r2SCAN+rVV10 run on TiMo₂TaS₈ in P-6m2, rhenium atom occupying a molybdenum lattice site, 1 out of 6 (remark: doubtful) finished: net spin magnetisation per cell = 0.768 Bohr magnetons
GGA-PBEsol run on orthorhombic MgGeN₂, bismuth atom occupying a magnesium lattice site, x_Bi = 12.5% finished: net spin magnetisation per cell = 1 Bohr magnetons, maximum spin magnetic moment on a single atom = 0.169 Bohr magnetons
GGA-PBEsol run on SnAl₄O₇ in Pmn2₁, bismuth atom occupying a tin lattice site, 1 out of 4 finished: net spin magnetisation per cell = 1 Bohr magnetons
GGA-PBEsol run on Y2Sc2GaN5 in R3m, Pb substituting for Sc (site 2 of 2), 1 in 6 (remark: doubtful) finished: net spin magnetisation per cell = 0.401 Bohr magnetons, maximum spin magnetic moment on a single atom = 0.074 Bohr magnetons